Simulation summary

1. TiVO<sub>4</sub>, thin (110)-oriented layer, film thickness ca. 14 Å, Miller indices {112} referred to the underlying tetragonal lattice: HSE06 total magnetic moment per atom 0.2 μ_B/atom
2. FeBi<sub>2</sub>HfO<sub>6</sub> in P2<sub>1</sub>/c: PBEsol bulk modulus B 151 GPa
3. Sr<sub>2</sub>PdGa<sub>3</sub> in P-6m2, neutral interstitial palladium, 24-atom simulation cell: r²SCAN average DOS within approximately ±0.4 eV of the Fermi level 0.523 states/eV per atom
4. Zn<sub>5</sub>S<sub>3</sub>Se<sub>2</sub>(100) in Imm2, 7.7 Å thin film: LDA valence band maximum below the vacuum level 6.1 eV
5. Hf2AsP in R-3m, (10-10) surface, 4.3 Å film: PBEsol work function Φ 4.2 eV
6. Ba<sub>2</sub>MgS<sub>2</sub>I<sub>2</sub> in I4/mmm: r2SCAN+rVV10+SOC hole conductivity effective mass (directional harmonic mean) 0.882 m₀
7. Hg<sub>2</sub>Zn<sub>3</sub>S<sub>3</sub>Se<sub>2</sub> in R3m, bromine atom occupying a selenium lattice site (site 1 of 2), on 1 of 8 sublattice sites: r2SCAN+SOC calculated HOMO-LUMO gap 0.000 eV
8. Ti<sub>8</sub>Zn(001) in I4/mmm, 7.8 Å thin film: r²SCAN average DOS within approximately ±0.2 eV of the Fermi level 1.138 states/eV per atom
9. MnSe in I-4m2, aluminum atom occupying a manganese lattice site, on 1 of 16 sublattice sites: r²SCAN substitutional energy 1.2 eV
10. Cr2Pd9Sb in P4/mmm, neutral C interstitial, 24-atom cell, from the pure elements: revTPSS (remark: doubtful: it includes the strain energy of another functional's geometry) formation enthalpy 1.4 eV
11. CaHfCu<sub>4</sub>Al<sub>2</sub> in P-6m2, tungsten atom occupying a hafnium lattice site, on 1 of 4 sublattice sites: r2SCAN+SOC substitutional energy 2.2 eV
12. MgTaRh2 in I4/mmm: HISS average DOS within approximately ±0.2 eV of the Fermi level 0.232 states/eV per atom, mean carrier speed at the Fermi energy 7.805 10⁵ m/s
13. Zn<sub>7</sub>Se<sub>6</sub>Te in Imm2, neutral vacant selenium site (site 2 of 3), 28-atom simulation cell: PBEsol average displacement of first-nearest-neighbor atoms away from the defect site -0.320 Å, maximum host-atom displacement 0.834 Å
14. La<sub>3</sub>PtTe<sub>2</sub> in I4/mmm: PBEsol (remark: without LO-TO splitting) top zone-centre optical mode 157 1/cm
15. Mn<sub>3</sub>Al<sub>2</sub>B<sub>2</sub>(100) in Cmmm, 7.1 Å thin film: mTASK (remark: doubtful) work function Φ 3.7 eV
16. V<sub>2</sub>Pd<sub>3</sub> in I4/mmm: PBEsol calculated band gap 0.0 eV
17. PtNi3Al4 in I4/mmm: r²SCAN lattice constant a 4.113 Å, lattice parameter c 11.79 Å, mass density 7.982 g/cm3, average distance from each atom to its closest neighbor 2.499 Å, minimum nearest-neighbour distance 2.475 Å
18. Na2BSO4F3 in P-1, Mg substituting for Na (next to 3 F and 3 O), 1 in 8: PBEsol substitutional energy 2.6 eV
19. Sr<sub>2</sub>AgSbO<sub>6</sub> in I4/m: PBEsol m<sub>e</sub>* 1.10 m₀
20. Ti<sub>4</sub>FeZn(110) in P4/mmm, 4.2 Å thin film: PBEsol total magnetic moment per atom 0.2 μ_B/atom
21. Sc<sub>2</sub>PAs in R-3m, selenium atom occupying a phosphorus lattice site, on 1 of 13 sublattice sites: HSE06 (remark: doubtful) substitutional energy -1.0 eV
22. MgLaSn in P6<sub>3</sub>/mmc, bismuth atom occupying a tin lattice site, on 1 of 12 sublattice sites: PET-OMAD-S (machine-learned potential) (remark: doubtful: it relaxed to a cell whose proportions differ from the given one's by over 8%) substitutional energy -0.1 eV
23. In<sub>2</sub>Ga<sub>2</sub>S<sub>3</sub>Te<sub>3</sub>, phosphorus atom occupying a sulfur lattice site (site 1 of 3) in a sheet, on 1 of 6 sublattice sites: LDA (remark: doubtful: it includes the strain energy of another functional's geometry) substitutional energy 1.5 eV
24. HfSn<sub>3</sub>S<sub>5</sub>Se<sub>3</sub> in Cm, iodine atom occupying a selenium lattice site (site 2 of 3), on 1 of 6 sublattice sites: LDA calculated HOMO-LUMO gap 0.000 eV